First-principles data

r2SCAN+rVV10, harmonic predicts that Br4Fr4ITl (P4mm) (element: Tl) has a min ω_opt(Γ) (r2SCAN, < 0 if imaginary) of -9 cm^-1, a highest q = 0 phonon frequency from the analytic part of the r2SCAN dynamical matrix of 105 cm^-1, a r2SCAN frequency of the softest cell-doubling mode (imaginary shown as negative) of -9 cm^-1, a r²SCAN minimum phonon frequency (negative if imaginary, otherwise set to 0) of -9 cm^-1 and a highest frequency in the r²SCAN phonon dispersion of 107 cm^-1.
r2SCAN, harmonic gives ZnCo2S4 (Fd-3m) a min ω_opt(Γ) (r2SCAN, < 0 if imaginary) of 132 cm^-1, a highest q = 0 phonon frequency from the analytic part of the r2SCAN dynamical matrix of 419 cm^-1, a r2SCAN frequency of the softest cell-doubling mode (imaginary shown as negative) of 85 cm^-1, a r²SCAN minimum phonon frequency (negative if imaginary, otherwise set to 0) of 0 cm^-1, a highest frequency in the r²SCAN phonon dispersion of 419 cm^-1 and a r2SCAN phonon frequency averaged over all modes of 275 cm^-1.
r2SCAN, harmonic gives Ra2BaTeO6 (R-3) a min ω_opt(Γ) (r2SCAN, < 0 if imaginary) of 42 cm^-1, a highest q = 0 phonon frequency from the analytic part of the r2SCAN dynamical matrix of 701 cm^-1, a r2SCAN frequency of the softest cell-doubling mode (imaginary shown as negative) of 27 cm^-1, a r²SCAN minimum phonon frequency (negative if imaginary, otherwise set to 0) of 0 cm^-1, a highest frequency in the r²SCAN phonon dispersion of 701 cm^-1 and a r2SCAN phonon frequency averaged over all modes of 275 cm^-1.
r2SCAN, harmonic predicts that BeH3K (R3m) has a min ω_opt(Γ) (r2SCAN, < 0 if imaginary) of 170 cm^-1, a highest q = 0 phonon frequency from the analytic part of the r2SCAN dynamical matrix of 1794 cm^-1, a r2SCAN frequency of the softest cell-doubling mode (imaginary shown as negative) of 62 cm^-1, a r²SCAN minimum phonon frequency (negative if imaginary, otherwise set to 0) of 0 cm^-1, a highest frequency in the r²SCAN phonon dispersion of 1870 cm^-1 and a r2SCAN phonon frequency averaged over all modes of 686 cm^-1.
r2SCAN, harmonic predicts that BeSiO3 (Aem2) has a min ω_opt(Γ) (r2SCAN, < 0 if imaginary) of 127 cm^-1, a highest q = 0 phonon frequency from the analytic part of the r2SCAN dynamical matrix of 1115 cm^-1, a r2SCAN frequency of the softest cell-doubling mode (imaginary shown as negative) of 68 cm^-1, a r²SCAN minimum phonon frequency (negative if imaginary, otherwise set to 0) of 0 cm^-1, a highest frequency in the r²SCAN phonon dispersion of 1192 cm^-1 and a r2SCAN phonon frequency averaged over all modes of 580 cm^-1.
r2SCAN+D4, harmonic gives AsTeS (Pba2) a min ω_opt(Γ) (r2SCAN, < 0 if imaginary) of -11 cm^-1, a highest q = 0 phonon frequency from the analytic part of the r2SCAN dynamical matrix of 370 cm^-1, a r2SCAN frequency of the softest cell-doubling mode (imaginary shown as negative) of -7 cm^-1, a r²SCAN minimum phonon frequency (negative if imaginary, otherwise set to 0) of -11 cm^-1 and a highest frequency in the r²SCAN phonon dispersion of 377 cm^-1.
r2SCAN, harmonic gives bismuth oxysulphide (Pnnm) (element: O) a min ω_opt(Γ) (r2SCAN, < 0 if imaginary) of 17 cm^-1, a highest q = 0 phonon frequency from the analytic part of the r2SCAN dynamical matrix of 546 cm^-1, a r2SCAN frequency of the softest cell-doubling mode (imaginary shown as negative) of 13 cm^-1, a r²SCAN minimum phonon frequency (negative if imaginary, otherwise set to 0) of 0 cm^-1, a highest frequency in the r²SCAN phonon dispersion of 546 cm^-1 and a r2SCAN phonon frequency averaged over all modes of 214 cm^-1.
r2SCAN, harmonic gives LiFeAlH6 (F-43m) a min ω_opt(Γ) (r2SCAN, < 0 if imaginary) of -344 cm^-1, a highest q = 0 phonon frequency from the analytic part of the r2SCAN dynamical matrix of 2087 cm^-1, a r2SCAN frequency of the softest cell-doubling mode (imaginary shown as negative) of -323 cm^-1, a r²SCAN minimum phonon frequency (negative if imaginary, otherwise set to 0) of -344 cm^-1 and a highest frequency in the r²SCAN phonon dispersion of 2119 cm^-1.
r2SCAN, harmonic predicts that AsPdY (P-62m) has a min ω_opt(Γ) (r2SCAN, < 0 if imaginary) of 63 cm^-1, a highest q = 0 phonon frequency from the analytic part of the r2SCAN dynamical matrix of 218 cm^-1, a r2SCAN frequency of the softest cell-doubling mode (imaginary shown as negative) of 47 cm^-1, a r²SCAN minimum phonon frequency (negative if imaginary, otherwise set to 0) of 0 cm^-1, a highest frequency in the r²SCAN phonon dispersion of 222 cm^-1 and a r2SCAN phonon frequency averaged over all modes of 134 cm^-1.
r2SCAN, harmonic gives Li2P2S6 (C2/m) (element: Li) a min ω_opt(Γ) (r2SCAN, < 0 if imaginary) of 30 cm^-1, a highest q = 0 phonon frequency from the analytic part of the r2SCAN dynamical matrix of 643 cm^-1, a r2SCAN frequency of the softest cell-doubling mode (imaginary shown as negative) of -15 cm^-1 and a highest frequency in the r²SCAN phonon dispersion of 671 cm^-1.
r2SCAN, harmonic gives In4LaPt (Cmcm) a min ω_opt(Γ) (r2SCAN, < 0 if imaginary) of 43 cm^-1, a highest q = 0 phonon frequency from the analytic part of the r2SCAN dynamical matrix of 186 cm^-1, a r2SCAN frequency of the softest cell-doubling mode (imaginary shown as negative) of 26 cm^-1, a r²SCAN minimum phonon frequency (negative if imaginary, otherwise set to 0) of 0 cm^-1, a highest frequency in the r²SCAN phonon dispersion of 187 cm^-1 and a r2SCAN phonon frequency averaged over all modes of 101 cm^-1.
r2SCAN+rVV10, harmonic gives AsSeI (P3m1) a min ω_opt(Γ) (r2SCAN, < 0 if imaginary) of 72 cm^-1, a highest q = 0 phonon frequency from the analytic part of the r2SCAN dynamical matrix of 238 cm^-1, a r2SCAN frequency of the softest cell-doubling mode (imaginary shown as negative) of 19 cm^-1, a r²SCAN minimum phonon frequency (negative if imaginary, otherwise set to 0) of 0 cm^-1, a highest frequency in the r²SCAN phonon dispersion of 243 cm^-1 and a r2SCAN phonon frequency averaged over all modes of 109 cm^-1.